DFT (r2SCAN) predicts that a Ga atom (bonded to 4 O; 3.65 Å from the defect) at an O vacancy holding one H (charge +1; as H on metal; the missing O was bonded to 1 In, 1 Ga and 2 Zn; nearest metals Ga at 1.8 Å, Zn at 1.9 Å, In at 2.4 Å, Zn at 2.6 Å and Ga at 3.6 Å) in a-In–Ga–Zn–O with cation ratio In:Ga:Zn = 1:3:2 (remark: not checked against measurements; a learned potential made the glass; without the cell's charged background, about 0.2 eV higher per unit of positive charge; with the core hole its sign may differ) has an initial-state Ga 1s binding-energy shift (relative to its element's mean in the defect-free film) of 0.01 eV and an initial-state Ga 1s binding-energy shift (relative to the same atom without the defect) of 0.07 eV.
DFT (r2SCAN) predicts that a Ga atom (bonded to 5 O; to 4 O without the defect; 3.10 Å from the defect) at interstitial H (charge -1; as a hydroxyl; nearest metals Ga at 2.3 Å, Ga at 2.6 Å, In at 2.9 Å, Ga at 2.9 Å and Zn at 3.0 Å) in a-InGaZnO4 model prepared by cooling at 270 K/ps (remark: not checked against measurements; a learned potential made the glass; metals trap two of the electrons, and in HSE06 such forms are almost never as stable as charge +1; includes a lasting rearrangement of the glass; without the cell's charged background, about 0.2 eV higher per unit of positive charge; with the core hole its sign may differ) has an initial-state Ga 1s binding-energy shift (relative to its element's mean in the defect-free film) of -0.09 eV and an initial-state Ga 1s binding-energy shift (relative to the same atom without the defect) of -0.26 eV.
DFT (r2SCAN) predicts that a Ga atom (bonded to 4 O; 3.42 Å from the defect) at interstitial H (charge -1; as H on metal; nearest metals In at 1.8 Å, In at 1.9 Å, Ga at 3.1 Å, In at 3.2 Å and In at 3.4 Å) in amorphous indium-gallium oxide (3:1 In:Ga) (remark: not checked against measurements; a learned potential made the glass; usually not the lowest form at this charge; includes a lasting rearrangement of the glass; without the cell's charged background, about 0.2 eV higher per unit of positive charge; with the core hole its sign may differ) has an initial-state Ga 1s binding-energy shift (relative to its element's mean in the defect-free film) of -0.20 eV and an initial-state Ga 1s binding-energy shift (relative to the same atom without the defect) of 0.05 eV.
DFT (r2SCAN) gives a Ga atom (bonded to 4 O; 3.21 Å from the defect) at interstitial H (charge -1; as a hydroxyl; nearest metals Zn at 2.5 Å, In at 2.7 Å, In at 2.7 Å, In at 2.9 Å and Ga at 3.1 Å) in amorphous In-Ga-Zn oxide (In:Ga:Zn = 4:2:3) (remark: not checked against measurements; a learned potential made the glass; it may ionize in a larger cell; metals trap two of the electrons, and in HSE06 such forms are almost never as stable as charge +1; without the cell's charged background, about 0.2 eV higher per unit of positive charge; with the core hole its sign may differ) an initial-state Ga 1s binding-energy shift (relative to its element's mean in the defect-free film) of 0.28 eV and an initial-state Ga 1s binding-energy shift (relative to the same atom without the defect) of -0.02 eV.
DFT (r2SCAN) predicts that a Ga atom (neighbours O at 1.82, 1.82 and 1.97 Å; H at 1.54 Å; nearest metal Ga at 2.91 Å; 1.54 Å from the defect) at an O vacancy holding two H (charge 0; as two H on metals; the missing O was bonded to 1 In and 2 Ga; nearest metals Ga at 1.9 Å, Ga at 2.0 Å, In at 2.2 Å, In at 3.5 Å and Ga at 3.7 Å) in amorphous indium-gallium oxide (1:1 In:Ga) (remark: not checked against measurements; a learned potential made the glass; with the core hole its sign may differ) has an initial-state Ga 1s binding-energy shift (relative to its element's mean in the defect-free film) of 0.14 eV and an initial-state Ga 1s binding-energy shift (relative to the same atom without the defect) of -0.10 eV.
DFT (r2SCAN) gives a Ga atom (bonded to 5 O; 3.25 Å from the defect) at an O vacancy holding one H (charge -1; as H on metal; the missing O was bonded to 1 In, 1 Ga and 1 Zn; nearest metals Ga at 1.7 Å, In at 2.1 Å, Zn at 2.5 Å, Ga at 2.9 Å and Ga at 3.1 Å) in a-In–Ga–Zn–O with cation ratio In:Ga:Zn = 1:2:1 (remark: not checked against measurements; a learned potential made the glass; it may ionize in a larger cell; metals trap two of the electrons, and in HSE06 such forms are almost never as stable as charge +1; without the cell's charged background, about 0.2 eV higher per unit of positive charge; with the core hole its sign may differ) an initial-state Ga 1s binding-energy shift (relative to its element's mean in the defect-free film) of 0.09 eV and an initial-state Ga 1s binding-energy shift (relative to the same atom without the defect) of 0.14 eV.
DFT (r2SCAN) predicts that a Ga atom (bonded to 5 O; 3.75 Å from the defect) at interstitial H (charge -1; as a hydroxyl; nearest metals Zn at 2.3 Å, In at 2.5 Å, In at 2.6 Å, In at 2.6 Å and In at 2.8 Å) in a-In–Ga–Zn–O with cation ratio In:Ga:Zn = 4:1:1 (remark: not checked against measurements; a learned potential made the glass; it may ionize in a larger cell; metals trap two of the electrons, and in HSE06 such forms are almost never as stable as charge +1; without the cell's charged background, about 0.2 eV higher per unit of positive charge; with the core hole its sign may differ) has an initial-state Ga 1s binding-energy shift (relative to its element's mean in the defect-free film) of 0.18 eV and an initial-state Ga 1s binding-energy shift (relative to the same atom without the defect) of -0.01 eV.
DFT (r2SCAN) predicts that a Ga atom (bonded to 4 O; to 5 O without the defect; 2.22 Å from the defect) at an O vacancy (charge 0; the missing O was bonded to 2 In and 1 Ga; nearest metals In at 1.7 Å, In at 1.8 Å, Ga at 2.2 Å, In at 3.6 Å and Zn at 3.8 Å) in amorphous In-Ga-Zn oxide (In:Ga:Zn = 10:1:1) (remark: not checked against measurements; a learned potential made the glass; it may ionize in a larger cell; with the core hole its sign may differ) has an initial-state Ga 1s binding-energy shift (relative to its element's mean in the defect-free film) of 0.09 eV and an initial-state Ga 1s binding-energy shift (relative to the same atom without the defect) of 0.22 eV.
DFT (r2SCAN) gives a Ga atom (bonded to 4 O; 2.70 Å from the defect) at an O vacancy (charge +2; the missing O was bonded to 1 In and 2 Ga; nearest metals In at 2.0 Å, Ga at 2.6 Å, Ga at 2.7 Å, Zn at 3.1 Å and Zn at 3.3 Å) in a-In–Ga–Zn–O with cation ratio In:Ga:Zn = 2:1:1 (remark: not checked against measurements; a learned potential made the glass; without the cell's charged background, about 0.2 eV higher per unit of positive charge; with the core hole its sign may differ) an initial-state Ga 1s binding-energy shift (relative to its element's mean in the defect-free film) of 0.07 eV and an initial-state Ga 1s binding-energy shift (relative to the same atom without the defect) of 0.22 eV.
DFT (r2SCAN) gives a Ga atom (bonded to 5 O; 3.69 Å from the defect) at interstitial H (charge -1; as H on metal; nearest metals Ga at 1.6 Å, Ga at 2.8 Å, Ga at 2.9 Å, Ga at 3.0 Å and Ga at 3.2 Å) in amorphous-phase Ga2O3 (remark: not checked against measurements; a learned potential made the glass; usually not the lowest form at this charge; without the cell's charged background, about 0.2 eV higher per unit of positive charge; with the core hole its sign may differ) an initial-state Ga 1s binding-energy shift (relative to its element's mean in the defect-free film) of 0.01 eV and an initial-state Ga 1s binding-energy shift (relative to the same atom without the defect) of -0.02 eV.
DFT (r2SCAN) gives a Ga atom (bonded to 4 O; 3.34 Å from the defect) at interstitial H (charge -1; as H on metal; nearest metals Zn at 1.7 Å, Zn at 1.9 Å, Zn at 2.3 Å, Zn at 2.8 Å and Zn at 3.0 Å) in amorphous gallium-zinc oxide (1:1 Ga:Zn) (remark: not checked against measurements; a learned potential made the glass; usually not the lowest form at this charge; includes a lasting rearrangement of the glass; without the cell's charged background, about 0.2 eV higher per unit of positive charge; with the core hole its sign may differ) an initial-state Ga 1s binding-energy shift (relative to its element's mean in the defect-free film) of 0.16 eV and an initial-state Ga 1s binding-energy shift (relative to the same atom without the defect) of 0.03 eV.
DFT (r2SCAN) predicts that a Ga atom (bonded to 4 O; 3.10 Å from the defect) at an O vacancy holding one H (charge -1; as H on metal; the missing O was bonded to 3 Ga; nearest metals Ga at 1.6 Å, In at 1.8 Å, Ga at 2.1 Å, Ga at 3.1 Å and Ga at 3.4 Å) in amorphous indium-gallium oxide (1:5 In:Ga) (remark: not checked against measurements; a learned potential made the glass; metals trap two of the electrons, and in HSE06 such forms are almost never as stable as charge +1; without the cell's charged background, about 0.2 eV higher per unit of positive charge; with the core hole its sign may differ) has an initial-state Ga 1s binding-energy shift (relative to its element's mean in the defect-free film) of 0.00 eV and an initial-state Ga 1s binding-energy shift (relative to the same atom without the defect) of -0.58 eV.